DFT results

We ran DFT (PBE) on 3C-SiC in F-43m and found that its shear modulus (Hill average) is 187.1 GPa, its Young's modulus (Hill average) is 434.0 GPa, its energy of mixing from C and Si in the Fd-3m structure is -271.0 meV/atom, its Poisson's ratio (Hill average) is 0.160, its longitudinal speed of sound in a polycrystal is 12.07 km/s and its transverse speed of sound in a polycrystal is 7.679 km/s. In experiments on it, the shear modulus is 168 GPa (β, ZnS type), the Young's modulus is 450 GPa (polycrystal, CVD, average of commercial grades), the Poisson's ratio is 0.16 (β, cubic, polycrystal, chemical vapor deposited) and the longitudinal speed of sound is 11.2 km/s (cubic). In experiments on SiC (phase not stated), the transverse speed of sound is 7.74 km/s (ceramic, SiC-B grade, density 3.23 g/cm3).

When monoclinic N₅Ti₃Zr₂ in #12 is calculated with SevenNet-l3i5 (machine-learned potential), the shear modulus (Hill average) is 138.1 GPa, the Young's modulus (Hill average) is 352.8 GPa, the Poisson's ratio (Hill average) is 0.277, the longitudinal speed of sound in a polycrystal is 8.523 km/s, the transverse speed of sound in a polycrystal is 4.732 km/s and the elastic Debye temperature is 712.9 K.

When MoSeTe in C2/m is calculated with PET-MAD-S 1.6+D3(BJ) (machine-learned potential), the shear modulus (Hill average) is 27.24 GPa, the Young's modulus (Hill average) is 65.37 GPa and the Poisson's ratio (Hill average) is 0.200.

We ran DFT (PBEsol) on rhombohedral Cd₄S₃Se₂Zn in #160 and found that its shear modulus (Hill average) is 17.90 GPa, its Young's modulus (Hill average) is 48.77 GPa, its elastic constant C11 is 85.56 GPa and its elastic constant C12 is 44.76 GPa.

We ran PET-OMAD-S+D3(BJ) (machine-learned potential) on monoclinic Se₁₁Te in #5 (remark: doubtful: it relaxed to a cell whose proportions differ from the given one's by over 8%) and found that its shear modulus (Hill average) is 32.07 GPa, its Young's modulus (Hill average) is 78.33 GPa, its highest zone-centre vibration of the computed cell is 227.2 cm⁻¹, its energy of mixing from Te and Se in the P3121 structure is 3.816 meV/atom and its Poisson's ratio (Hill average) is 0.221.

We ran EAM (force field) on PtFeCo5Ni in Immm and found that its shear modulus (Hill average) is 55.52 GPa, its Young's modulus (Hill average) is 151.0 GPa, its highest zone-centre vibration of the computed cell is 307.2 cm⁻¹ and its energy of mixing from PtFeNi6 and PtFeCo6 in the Fm-3m structure is 0.771 meV/atom.

When cubic Cd₄SSe₃ in #215 is calculated with SevenNet-0 (machine-learned potential), the shear modulus (Hill average) is 13.83 GPa, the Young's modulus (Hill average) is 37.74 GPa and the energy of mixing from CdS and CdSe in the F-43m structure is 1.961 meV/atom.

We ran PET-OMAD-S (machine-learned potential) on triclinic GeMg₄N₈Si₂Sn in #1 and found that its shear modulus (Hill average) is 83.88 GPa, its Young's modulus (Hill average) is 212.7 GPa, its highest zone-centre vibration of the computed cell is 836.9 cm⁻¹, its energy of mixing from Mg2GeSiN4 and Mg2SnSiN4 in the Pc structure is 8.008 meV/atom, its Poisson's ratio (Hill average) is 0.268 and its longitudinal speed of sound in a polycrystal is 8.087 km/s.

When rhombohedral CoNiO₆TiZr in #146 is calculated with rigid-ion Morse (force field), the shear modulus (Hill average) is 68.29 GPa, the Young's modulus (Hill average) is 178.6 GPa, the elastic constant C11 is 306.5 GPa, the elastic constant C12 is 126.3 GPa, the elastic constant C13 is 81.68 GPa and the elastic constant C33 is 228.0 GPa.

We ran DFT (PBEsol) on tetragonal O₄ScTa in #119 and found that its shear modulus (Hill average) is 55.63 GPa, its Young's modulus (Hill average) is 151.1 GPa, its elastic constant C11 is 396.4 GPa, its elastic constant C12 is 102.1 GPa, its elastic constant C13 is 123.8 GPa and its elastic constant C33 is 190.1 GPa.

When MgCdZn2O4 in I4/mmm is calculated with DFT (PBEsol), the shear modulus (Hill average) is 71.12 GPa, the Young's modulus (Hill average) is 186.8 GPa and the highest zone-centre vibration of the computed cell is 537.2 cm⁻¹.

When B2 AlCo in #221 is calculated with DFT (PBE), the shear modulus (Hill average) is 112.5 GPa, the Young's modulus (Hill average) is 279.3 GPa, the elastic constant C11 is 290.0 GPa, the elastic constant C12 is 124.5 GPa, the elastic constant C44 is 138.3 GPa and the Poisson's ratio (Hill average) is 0.241. Measurements on AlCo (Pm-3m) find a Young's modulus of 294 GPa (B2).

We ran DFT (LDA) on tetragonal AgF₄KLi₂ in #82 (remark: doubtful: it relaxed to a cell whose proportions differ from the given one's by over 8%) and found that its shear modulus (Hill average) is 15.84 GPa, its Young's modulus (Hill average) is 43.28 GPa, its highest zone-centre vibration of the computed cell is 526.1 cm⁻¹, its Poisson's ratio (Hill average) is 0.366, its longitudinal speed of sound in a polycrystal is 4.321 km/s and its transverse speed of sound in a polycrystal is 1.986 km/s.

We ran PET-MAD-S 1.6 (machine-learned potential) on monoclinic Ge₄MoV in #11 and found that its shear modulus (Hill average) is 110.7 GPa and its Young's modulus (Hill average) is 266.7 GPa.

When Al4GeO8 in C2/m is calculated with SevenNet-l3i5 (machine-learned potential), the shear modulus (Hill average) is 93.48 GPa, the Young's modulus (Hill average) is 236.7 GPa, the Poisson's ratio (Hill average) is 0.266, the longitudinal speed of sound in a polycrystal is 8.715 km/s, the transverse speed of sound in a polycrystal is 4.921 km/s and the elastic Debye temperature is 751.2 K.

We ran PET-MAD-S 1.6 (machine-learned potential) on tetragonal Al₈Cu₂IrPt in #89 and found that its shear modulus (Hill average) is 29.55 GPa, its Young's modulus (Hill average) is 82.14 GPa, its highest zone-centre vibration of the computed cell is 342.1 cm⁻¹ and its energy of mixing from PtCuAl4 and IrCuAl4 in the I422 structure is 0.244 meV/atom.

We ran rVV10 on Sn4Se7S in P3m1 and found that its shear modulus (Hill average) is 17.19 GPa, its Young's modulus (Hill average) is 44.32 GPa, its highest zone-centre vibration of the computed cell is 255.8 cm⁻¹, its energy of mixing from SnS2 and SnSe2 in the P-3m1 structure is 3.146 meV/atom and its Poisson's ratio (Hill average) is 0.289.

When HfZr2SSe5 in Cm is calculated with PBE+D3(BJ), the shear modulus (Hill average) is 26.75 GPa, the Young's modulus (Hill average) is 64.54 GPa, the highest zone-centre vibration of the computed cell is 291.1 cm⁻¹, the energy of mixing from Hf3SSe5 and Zr3SSe5 in the Cm structure is -0.497 meV/atom and the Poisson's ratio (Hill average) is 0.206.

When tetragonal Cd₅S₂Se₂Te in #119 is calculated with MACE-MPA-0 (machine-learned potential), the shear modulus (Hill average) is 13.82 GPa, the Young's modulus (Hill average) is 37.42 GPa, the elastic constant C11 is 65.35 GPa, the elastic constant C12 is 24.84 GPa, the elastic constant C13 is 37.90 GPa and the elastic constant C33 is 51.88 GPa.

When tetragonal Au₂BrCl in #119 is calculated with PET-MAD-S 1.6+D3(BJ) (machine-learned potential), the shear modulus (Hill average) is 2.51 GPa, the Young's modulus (Hill average) is 7.23 GPa, the highest zone-centre vibration of the computed cell is 310.1 cm⁻¹, the energy of mixing from AuCl and AuBr in the I41/amd structure is -2.700 meV/atom and the Poisson's ratio (Hill average) is 0.439.

We ran MACE-MPA-0 (machine-learned potential) on Ga6As2PSb3 in P31m and found that its shear modulus (Hill average) is 29.40 GPa, its Young's modulus (Hill average) is 75.03 GPa, its highest zone-centre vibration of the computed cell is 331.9 cm⁻¹ and its energy of mixing from Ga2AsSb and Ga2PSb in the P3m1 structure is -6.344 meV/atom.

We ran MACE-MPA-0+D3(BJ) (machine-learned potential) on monoclinic Be₃SSe₂TeZn in #8 and found that its shear modulus (Hill average) is 38.69 GPa, its Young's modulus (Hill average) is 100.2 GPa, its highest zone-centre vibration of the computed cell is 578.9 cm⁻¹ and its energy of mixing from Be3ZnSSe3 and Be3ZnSTe3 in the R3m structure is 38.81 meV/atom.

We ran MACE-MPA-0 (machine-learned potential) on monoclinic C₅HfNNb₃Ti₂ in #8 and found that its shear modulus (Hill average) is 177.1 GPa, its Young's modulus (Hill average) is 441.3 GPa and its highest zone-centre vibration of the computed cell is 710.2 cm⁻¹.

We ran MACE-MPA-0 (machine-learned potential) on tetragonal As₂LaO₈Sc in #119 and found that its shear modulus (Hill average) is 38.58 GPa, its Young's modulus (Hill average) is 103.7 GPa, its highest zone-centre vibration of the computed cell is 860.8 cm⁻¹, its energy of mixing from LaAsO4 and ScAsO4 in the I41/amd structure is 62.18 meV/atom, its Poisson's ratio (Hill average) is 0.344 and its longitudinal speed of sound in a polycrystal is 5.934 km/s.